Simulation summary

Within ωB97X-D3(BJ), the ligand redistribution between AlHCl2 and AlH3 in the gas phase, giving 2 AlH2Cl is found to have a S(products) − S(reactants) at 298 K and 1 bar of 10.4 J/(mol K) and a zero-point energy difference (products minus reactants) of 1.6 kJ/mol.

Within PBEsol ΔSCF on r2SCAN+rVV10 geometries, a C atom (in C2H3O2; bonded to 3 H and C) of reacted acetic acid (split into C2H3O2 (on Zr) and H (on O)) on OH-terminated m-ZrO2(001) (7.5 bridging OH nm⁻²) (at a coverage of 0.93/nm²) (remark: its lab check passed, but had no case like this; other products may be lower) is found to have a C 1s BE (vs. E_vac of the adsorbate-free surface, one-point calibration to experiment) of 290.04 eV.

Within DD-r2SCAN, Si on Al's site next to interstitial H in alpha-Al2O3 in R-3c (net spin 1 μB at charge -1 and 0 μB at charge -2, in a metastable form at charge -1) (remark: it has rearranged away from the named sites) is found to have a configuration-coordinate difference ΔQ between the q = -1 and q = -2 equilibrium geometries of 2.19 amu^½ Å and a maximum atomic displacement between charge states -1 and -2 of 0.30 angstrom.

Within hybrid DFT (HSE06), an O vacancy with 2 N in place of 2 O beside it near the interface of amorphous Al2O3 on β-Ga2O3(-201) (1.1 Å into the β-Ga2O3 from interface 1) (remark: one site in one model; the defect moves or rebonds away from this site) is found to have a net spin moment of the cell at charge +1 of 1 Bohr magnetons and a maximum on-site spin moment from Hirshfeld partitioning, on N, charge state +1 of 0.77 Bohr magnetons.

A Ga atom (with a share of the trapped electrons; neighbours O at 1.86, 1.94, 1.97 and 2.02 Å; nearest metal Ga at 2.60 Å; 1.61 Å from the defect) at an O vacancy (charge 0; the missing O was bonded to 3 Ga; nearest metals Ga at 1.4 Å, Ga at 1.6 Å, Ga at 2.0 Å, Ga at 2.8 Å and Zn at 3.1 Å) in amorphous Ga-Zn oxide (Ga:Zn = 5:1) was studied in HSE06 ΔSCF on r2SCAN geometries (remark: not checked against measurements; a learned potential made the glass), where its Ga 2p core-level binding energy shift relative to the Ga average in the defect-free film equals -0.59 eV.

Cp-to-CHCHCHCHCH conversion on Cu(111) (both species adsorbed) was studied in harmonic transition-state theory on r2SCAN+rVV10//rev-vdW-DF2 (remark: the same calculation in rev-vdW-DF2 missed its lab check on barriers), where its 200 °C forward rate constant, log10(k/s⁻¹) equals -6.7, its 300 °C forward rate constant, log10(k/s⁻¹) equals -3.4, its 400 °C forward rate constant, log10(k/s⁻¹) equals -1.1 and its decadic logarithm of the backward rate coefficient in s⁻¹ at 300 °C equals 8.2.

A substitutional ruthenium impurity at the zirconium site (Ru_Zr) in orthorhombic PZO was studied in G0W0@r2SCAN + r2SCAN relaxation energies (remark: less sure for a partly filled d or f shell; the carriers may be the host's own; a charge may not be stable; the host's gap is unsure; a doubtful quasiparticle; not converged with the cell's size; not checked against measurements), where its (+3/+4) thermodynamic transition level above the valence band edge equals 0.49 eV.

an excess sulfur atom in a-TaN (in one cell, at the highest saddle of the easiest endless path, with nearby atoms N 1.61, Ta 2.33, Ta 2.34, Ta 2.80 Å away) was studied in DFT (r2SCAN) (remark: a learned potential made the glass), where its AIM charge of S equals -0.09 e, its rough estimate of the partial volume of sulfur equals 19.9 Å^3 and its Δr_max over all host atoms (found for Ta) equals 1.43 angstrom.